Task: estimate the transition-state theory with Eckart tunneling on PW6B95-D3(BJ)//ωB97X-D3(BJ) result for the gas-phase protolysis MgCp2 + N2H4 → Mg(NH2NH)Cp + CpH (remark: the same calculation in ωB97M-V missed its lab check on rates).
Answer: log₁₀ of the rate coefficient in cm³ molecule⁻¹ s⁻¹ at 100 °C in the high-pressure limit -23.9, log₁₀ of the rate coefficient in cm³ molecule⁻¹ s⁻¹ at 200 °C in the high-pressure limit -21.7, log₁₀ of the rate coefficient in cm³ molecule⁻¹ s⁻¹ at 300 °C in the high-pressure limit -20.2 and log₁₀ of the rate coefficient in cm³ molecule⁻¹ s⁻¹ at 400 °C in the high-pressure limit -19.1

Task: estimate the DD-PBE0 on HSE06 geometries result for the Si_Hf–Li_i center in baddeleyite-type hafnium(IV) oxide (charge 0, spin 1/2, about C1 symmetry, nucleus: O with 1 Si at 1.64 Å and 2 Hf at 2.10 to 2.19 Å, 1.64 Å from the atom with the most spin) (remark: this charge is never the stable one).
Answer: ¹⁷O Fermi contact term -55.6 MHz, axial component of the ¹⁷O hyperfine tensor, (A∥ − A_iso)/2 -9.15 MHz, CQ(¹⁷O) -3.06 MHz and ∫(ρ↑ − ρ↓) dV over the atom's Voronoi cell 0.054 electrons